Simulation summary

V₅Se₄ (space group I4/m), Pb-on-vanadium substitution (7-fold site), site fraction 1/15 by vdW-DF2 (remark: doubtful: it includes the strain energy of another functional's geometry) -> substitution energy E_sub 0.37 eV
La4As2TeS (space group Imma), (110) surface, 6.1 Å film by PBEsol -> work function φ 3.01 eV
TaMoS2Se2 (space group Pmc21), neutral S vacancy (next to 1 Mo and 2 Ta), 24-atom cell, from the pure elements by HSE06+D3(BJ) (remark: doubtful: it includes the strain energy of another functional's geometry) -> formation enthalpy 3.76 eV
AuInBi (space group P3m1) by HSE06 (remark: doubtful) -> mean density of states in a window of roughly ±0.2 eV centred on EF 0.340 states/eV per atom
Hf₃GeCN (space group P-3m1) by PBEsol -> E_form -1.19 eV per atom
AlGaSiO₅ (space group Cmc2₁) by BEEF-vdW (remark: doubtful: it includes the strain energy of another functional's geometry) -> ΔH_mix relative to Al₂SiO₅ (Cmcm) and Ga₂SiO₅ (Cmcm) 3.184 meV per atom
monoclinic ZnP₂, Cl-on-P substitution (site 3 of 4), site fraction 1/16 by r2SCAN -> substitution energy E_sub 0.61 eV
hP12-WB₂, Li-on-W substitution, site fraction 1/16 by MACE-MPA-0 (machine-learned potential) -> substitution energy E_sub 0.68 eV